DFT results

AgAlO2 [#194] by r2SCAN shifted to the HSE06 gap => ordinary-ray index of refraction at a wavelength of 589 nm 2.30, refractive index along the c axis at 589 nm 2.20
Na2CuAlF7 [#74] by r2SCAN shifted to the HSE06 gap => refractive index na at 589 nm 1.40, refractive index at 589 nm for light polarized along b 1.37, refractive index along the c axis at 589 nm 1.37